Computed values

Crystal & Space group & System & Theory & Computed bandgap energy [eV] \\
\hline
GaAlAsSb & Pmm2 & (100)-oriented surface, 6.3-Å-thick slab & HISS & 0.60 \\
InGaB2As4 & P1 & (010)-oriented surface, 9.2-Å-thick slab & BEEF-vdW & 0.55 \\
As4SO3 & P1 & - & HSE06+D3(BJ) & 1.07 \\
Lu2TiO5 & Cmcm & (001)-oriented surface, 10.3-Å-thick slab & HSE03 & 4.13 \\
Au2BrI & P4_2cm & - & HISS & 2.58 \\
HfZr2S2Te2Se2 & Cm & - & rev-vdW-DF2 & 0.00 \\
CdHg2STe2 & Cmc2_1 & (010)-oriented surface, 7.7-Å-thick slab & HSE06 & 1.63 \\
WMo2Al8 & C2/m & (100)-oriented surface, 9.0-Å-thick slab & r2SCAN+SOC & 0.00 \\
Ni2Sn3 & - & (0001) surface slab, around 12 angstroms thick, outermost tin swapped out for germanium & HSE12s & 0.00 \\
Sc2In3 & P4/m & (100)-oriented surface, 10.6-Å-thick slab & PBEsol & 0.00 \\
LaH2Br & C2/m & - & HSE06+D3 & 3.19 \\
HfTa3C2As2 & P3m1 & (11-20)-oriented surface, 6.6-Å-thick slab & HISS & 0.00 \\
Al3GaS4F4 & P3m1 & - & mTASK & 5.31 \\
SrCa2Mg2Ga2 & R-3m & (11-20) surface, 12.1 Å film & HSE06 & 0.00 \\
Li3Si & Immm & - & LDA & 0.00 \\
PdAuSn6Sb2 & C2 & (100) surface, 17.4 Å film & r2SCAN+SOC & 0.00 \\